Simulation summary

1. hydroxylated α-cristobalite SiO2(101) (single silanols, 4.9 OH/nm²), C atom (in C10H23MoN3; bonded to 2 H and N) of the adsorbed product of the step O-Mo(NtBu)2(NMe2)* + O → O-Mo(NtBu)2(NMeCH2)* + OH (earlier: Mo(NtBu)2(NMe2)2 binds at O-H and loses NMe2 as HNMe2), coverage = 0.61/nm2: r²SCAN on r²SCAN+rVV10 geometries (remark: the product may have lower forms) atoms-in-molecules (AIM) charge on C in the ground state 0.58 e, C local magnetic moment (spin part, ground state) 0.17 μB